Calculated properties

Task: estimate the r2SCAN+rVV10 result for Pt3Cr (0001) in P6_3/mmc, no. 194 (d_slab = 6.7 Å).
Answer: γ_surf 2.11 J m-2

Task: estimate the r2SCAN result for a neutral Y-on-Pd antisite in Y3Pd3Ag2 in P63/mcm (32-atom cell, from the pure elements).
Answer: E_form 2.05 eV

Q: What does PBEsol+U give for ordered CuInTe0.75Se0.25S in P1, no. 1 (remark: doubtful: it includes the strain energy of another functional's geometry)?
A: The excess enthalpy over a mechanical mixture of P1 CuInSeS and P1 CuInTeS is 4.255 meV per atom.

Task: estimate the HSE06 result for Sc2AsPO8 in Amm2 (remark: doubtful: it includes the strain energy of another functional's geometry).
Answer: excess enthalpy over a mechanical mixture of Cmcm ScPO4 and Cmcm ScAsO4 7.795 meV per atom

Task: estimate the PET-OMAD-S (machine-learned potential) result for Zn2SrAs2 (101) in I4/mmm, no. 139 (d_slab = 11.5 Å).
Answer: γ_surf 0.60 J m-2

Q: What does HSE06 give for a neutral Nb vacancy in NbWO4 in I41md (36-atom cell)?
A: The average DOS within approximately ±0.4 eV of the Fermi level is 0.222 states/eV per atom.

Q: What does PBEsol give for Ni6Pd6Fe2CoMn in I4mm, no. 107?
A: The calculated energy band gap is 0.00 eV.

Task: estimate the HSE06 result for GaNb (001) in I4_1/amd, no. 141 (d_slab = 19.7 Å).
Answer: calculated energy band gap 0.00 eV

Q: What does OFR2 give for Co3CrS4 in P-43m, no. 215?
A: The average DOS within approximately ±0.4 eV of the Fermi level is 0.966 states/eV per atom.

Task: estimate the PBEsol result for the (100) surface of LaAuAl in Imm2 (4.6 Å film).
Answer: calculated energy band gap 0.00 eV

Q: What does HSEsol give for Ti3Zr2Ge4 (010) in P2_1/c, no. 14 (d_slab = 3.4 Å)?
A: The average DOS within approximately ±0.2 eV of the Fermi level is 0.635 states/eV per atom.

Q: What does PBEsol give for a neutral As vacancy (V_As) (site 2 of 3) in NbTa5As3P3 in P3m1, no. 156 (36-site supercell, all Δμ = 0 relative to the elemental phases)?
A: The E_form is 3.92 eV.

Task: estimate the r2SCAN+rVV10+SOC result for AuSr6N in C2/m, no. 12.
Answer: average DOS within approximately ±0.4 eV of the Fermi level 0.722 states/eV per atom

Task: estimate the r2SCAN result for the (11-20) surface of FePt2Ni2 in R3m (6.6 Å film).
Answer: γ_surf 2.10 J m-2

Q: What does HISS give for Zn3Ir2Ca3 (001) in Cmcm, no. 63 (d_slab = 22.2 Å)?
A: The E_vac − EF is 3.76 eV.

Task: estimate the PBEsol result for a neutral Hg-on-Cd antisite (Hg_Cd) (next to 2 Se and 2 Te) in HgCd2Se2Te in Cm, no. 8 (36-site supercell, all Δμ = 0 relative to the elemental phases).
Answer: E_form 0.59 eV

Task: estimate the LDA result for a substitutional Ge impurity at the C site (Ge_C) in silver carbonate in P2_1/m, no. 11 (1 in every 6 substituted) (remark: doubtful: it includes the strain energy of another functional's geometry).
Answer: substitutional energy 0.45 eV

Q: What does r2SCAN+SOC give for Sn2SrAs2 (11-20) in R-3m, no. 166 (d_slab = 6.3 Å) (remark: doubtful: it includes the strain energy of another functional's geometry)?
A: The γ_surf is 0.54 J m-2.

Task: estimate the r2SCAN+SOC result for a neutral La-on-Mg antisite (La_Mg) in YLa2Mg in P4mm, no. 99 (32-site supercell, all Δμ = 0 relative to the elemental phases) (remark: doubtful: it includes the strain energy of another functional's geometry).
Answer: E_form 0.64 eV

Q: What does MACE-MPA-0 (machine-learned potential) give for a neutral Be vacancy in BeZnTe2 in P-4m2 (32-atom cell, from the pure elements)?
A: The E_form is 1.62 eV.

Task: estimate the r2SCAN-L result for the (0001) surface of Ga3Bi in P63/mmc (6.9 Å film).
Answer: E_vac − EF 4.11 eV

Q: What does rVV10 give for VHf2Te6 in C2/m, no. 12?
A: The volume is 29.9 Å³/atom.

Task: estimate the SevenNet-l3i5 (machine-learned potential) result for PdSrSb (100) in I4_1md, no. 109 (d_slab = 6.7 Å).
Answer: γ_surf 0.61 J m-2

Task: estimate the HSE06 result for a substitutional Zn impurity at the In site (Zn_In) in Sn2InBr5 in Fmmm, no. 69 (1 in every 4 substituted) (remark: doubtful).
Answer: M_tot per cell 1 μ_B

Q: What does WC give for the (100) surface of CaGa2Al2 in P4/nmm (4.3 Å film) (remark: doubtful: it includes the strain energy of another functional's geometry)?
A: The γ_surf is 0.89 J m-2.

Q: What does PBEsol give for a neutral Mg vacancy (next to 10 Mg and 2 Si) in Mg14ZnSi in P-6m2 (32-atom cell)?
A: The average DOS within approximately ±0.4 eV of the Fermi level is 0.415 states/eV per atom.

Task: estimate the HSE06 result for TaPd9InGa in I4/mmm.
Answer: calculated energy band gap 0.00 eV

Q: What does r2SCAN give for Al7P4Sb3 in R3?
A: The cell parameter a is 10.78 angstrom, the unit cell dimension c is 9.988 angstrom, the mass density is 3.361 g/cc, the average nearest-neighbour interatomic distance is 2.439 angstrom and the avg. distance from Sb to its 4 NNs is 2.640 angstrom.

Q: What does r2SCAN give for a substitutional Mg impurity at the Ti site (Mg_Ti) in L12 Co3Ti (1 in every 8 substituted) (remark: doubtful)?
A: The average DOS within approximately ±0.4 eV of the Fermi level is 0.731 states/eV per atom, the spin polarization ratio near the Fermi energy is -85.28 %, the M_tot per cell is 25.12 μ_B and the largest atomic spin magnetic moment is 1.390 μ_B.

Task: estimate the HSE06 result for a slab model of the (11-20) surface of Zn2YBaGe2 (~8 Å thick, indexed on the ordered crystal's axes, outermost Zn replaced by Cd).
Answer: average DOS within approximately ±0.2 eV of the Fermi level 0.647 states/eV per atom

Q: What does HSE06 give for As substituting for Sn in Mo6SnSe8 in R-3 (1 in 4) (remark: doubtful: the cells may differ in a second way, such as a distortion that only some of them made, so their differences needn't come from the stated change)?
A: The average DOS within approximately ±0.4 eV of the Fermi level is 0.244 states/eV per atom.

Task: estimate the HSE06 result for L12 Pt3Co (111) (d_slab = 4.4 Å).
Answer: magnetization M 0.86 μB/atom